{"compound": "2H-molybdenum diselenide", "space_group": "P6₃/mmc", "system": "N atom occupying a Se lattice site", "method": "DD-RSH-CAM", "remark": "this method missed its lab check", "highest stable charge [e]": 0.00, "lowest stable charge [e]": -1}
{"compound": "anatase (titanium dioxide)", "system": "Pt atom occupying a Ti lattice site", "method": "r2SCAN with HSE06 band edges", "remark": "the carriers may be the host's own; a charge may not be stable", "highest stable charge [e]": 4}
{"compound": "sphalerite zinc selenide", "system": "Ru at an interstitial site", "method": "DD-RSH-CAM", "remark": "a lower state may be missing; this method missed its lab check", "highest stable charge [e]": 2, "lowest stable charge [e]": 0.00}
{"compound": "B1 magnesium oxide", "system": "Zn at an interstitial site", "method": "DD-RSH-CAM", "remark": "a further charge may be stable; a lower state may be missing; this method missed its lab check", "highest stable charge [e]": 2, "lowest stable charge [e]": 0.00}
{"compound": "2H-tungsten diselenide", "space_group": "P6₃/mmc", "system": "Ag atom occupying a W lattice site", "method": "HSE06 hybrid DFT", "highest stable charge [e]": 1, "lowest stable charge [e]": -2}
{"compound": "ferroelectric lithium niobate", "system": "Mg atom occupying a Li lattice site", "method": "r2SCAN with HSE06 band edges", "remark": "a further charge may be stable; this method missed its lab check", "highest stable charge [e]": 1, "lowest stable charge [e]": 0.00}
{"compound": "rhombohedral molybdenum disulfide", "system": "Ta atom occupying a Mo lattice site", "method": "DD-RSH-CAM", "remark": "this method missed its lab check", "highest stable charge [e]": 0.00, "lowest stable charge [e]": -1}
{"compound": "ZrO2", "space_group": "Pca21", "system": "B on Zr's site", "method": "HSE06 hybrid DFT", "remark": "the carriers may be the host's own; a charge may not be stable; not checked against measurements", "highest stable charge [e]": 3}
{"compound": "zinc blende ZnTe", "system": "Cl atom occupying a Te lattice site", "method": "DD-RSH-CAM", "remark": "this method missed its lab check", "highest stable charge [e]": 1, "lowest stable charge [e]": -1}
{"compound": "cubic perovskite strontium titanate", "system": "Cr at an interstitial site", "method": "r2SCAN with HSE06 band edges", "remark": "a lower state may be missing; a further charge may be stable", "highest stable charge [e]": 6, "lowest stable charge [e]": 1}
{"compound": "CuAu-ordered Ga₀.₅Al₀.₅As", "system": "Au atom occupying a Ga lattice site, ordered alloy", "method": "r2SCAN with HSE06 band edges", "highest stable charge [e]": 0.00, "lowest stable charge [e]": -2}
{"compound": "bixbyite indium oxide", "system": "Se atom occupying an O lattice site", "method": "HSE06 hybrid DFT", "remark": "a further charge may be stable; the carriers may be the host's own; a charge may not be stable", "highest stable charge [e]": 6}
{"compound": "ordered Ge₀.₂₅Si₀.₇₅", "space_group": "P4̄m2", "system": "Ta atom occupying a Ge lattice site, ordered alloy", "method": "r2SCAN with HSE06 band edges", "remark": "this method missed its lab check", "highest stable charge [e]": 1, "lowest stable charge [e]": -1}
{"compound": "orthorhombic lead zirconate", "system": "Ca atom occupying a Pb lattice site, 4h site, CN = 8 (O), d_avg = 2.73 Å", "method": "HSE06 hybrid DFT", "highest stable charge [e]": 2}
{"compound": "alpha-SnO", "space_group": "P4/nmm", "system": "interstitial F", "method": "r2SCAN+rVV10 with HSE06 band edges", "remark": "a lower state may be missing; a charge may not be stable; a further charge may be stable; this method missed its lab check", "highest stable charge [e]": 1, "lowest stable charge [e]": -1}
{"compound": "zinc-blende GeSi", "space_group": "F-43m", "system": "Ru on Ge's site", "method": "r2SCAN with HSE06 band edges", "remark": "a further charge may be stable", "highest stable charge [e]": 0.00, "lowest stable charge [e]": -1}
{"compound": "wurtzite cadmium sulfide", "system": "Si atom occupying a Cd lattice site", "method": "HSE06 hybrid DFT", "remark": "a further charge may be stable", "highest stable charge [e]": 2, "lowest stable charge [e]": 0.00}
{"compound": "zinc blende indium antimonide", "space_group": "F4̄3m", "system": "Hf atom occupying an In lattice site", "method": "HSE06 hybrid DFT", "remark": "this method missed its lab check", "highest stable charge [e]": 1, "lowest stable charge [e]": 0.00}
{"compound": "BN", "space_group": "F-43m", "system": "Cu on B's site", "method": "HSE06 hybrid DFT", "remark": "this method missed its lab check", "highest stable charge [e]": 1, "lowest stable charge [e]": -2}
{"compound": "ordered Sc₀.₁₂₅Al₀.₈₇₅N", "space_group": "Cm", "system": "La atom occupying a Sc lattice site, ordered alloy", "method": "HSE06 hybrid DFT", "remark": "a charge may not be stable; the carriers may be the host's own", "highest stable charge [e]": 2}
{"compound": "BiSbTe3", "space_group": "P2/m", "system": "Hf on Bi's site, an ordered alloy", "method": "HSE06 hybrid DFT", "remark": "a further charge may be stable; this method missed its lab check", "highest stable charge [e]": 1, "lowest stable charge [e]": 0.00}
{"compound": "Ga_Sn in free-standing puckered monolayer SnS", "method": "dielectric-dependent range-separated hybrid r2SCAN", "highest stable charge [e]": 1, "lowest stable charge [e]": -1}
{"compound": "B3 aluminum antimonide", "system": "W atom occupying an Al lattice site", "method": "HSE06 hybrid DFT", "highest stable charge [e]": 1, "lowest stable charge [e]": -1}
{"compound": "anosovite-type tantalum(V) nitride", "system": "Zr atom occupying a Ta lattice site, Wyckoff position 4c, coordinated by 6 N at an average distance of 2.08 Å", "method": "HSE06 hybrid DFT", "highest stable charge [e]": 3, "lowest stable charge [e]": -1}
{"compound": "N replacing one Se atom in an isolated Janus MoSSe monolayer of 2H type", "method": "HSE06 hybrid DFT", "highest stable charge [e]": 0.00, "lowest stable charge [e]": -1}
{"compound": "monoclinic hafnium oxide", "system": "Al at an interstitial site", "method": "r2SCAN with HSE06 band edges", "remark": "a lower state may be missing; a further charge may be stable", "highest stable charge [e]": 3, "lowest stable charge [e]": 1}
{"compound": "3C-SiC", "space_group": "F-43m", "system": "interstitial Fe", "method": "HSE06 hybrid DFT", "remark": "a lower state may be missing; a further charge may be stable; this method missed its lab check", "highest stable charge [e]": 2, "lowest stable charge [e]": 0.00}
{"compound": "ZnInGaO4", "space_group": "R3m", "system": "Hf on Zn's site", "method": "DD-RSH-CAM", "remark": "a further charge may be stable", "highest stable charge [e]": 2, "lowest stable charge [e]": 0.00}
{"compound": "2H-tungsten disulfide", "system": "Si atom occupying a W lattice site", "method": "r2SCAN+rVV10 with HSE06 band edges", "highest stable charge [e]": 0.00, "lowest stable charge [e]": -2}
{"compound": "alpha-gallium nitride", "system": "Mg atom occupying a Ga lattice site", "method": "HSE06 hybrid DFT", "remark": "a further charge may be stable; not checked against measurements", "highest stable charge [e]": 0.00, "lowest stable charge [e]": -1}
{"compound": "cuprous oxide", "space_group": "Pn3̄m", "system": "Mg atom occupying a Cu lattice site", "method": "r2SCAN with HSE06 band edges", "remark": "a further charge may be stable; this method missed its lab check", "highest stable charge [e]": 1, "lowest stable charge [e]": 0.00}
{"compound": "α-silicon nitride", "space_group": "P31c", "system": "Hf atom occupying a Si lattice site, Wyckoff position 6c, coordinated by 4 N at an average distance of 1.74 Å", "method": "HSE06 hybrid DFT", "remark": "a further charge may be stable", "highest stable charge [e]": 0.00}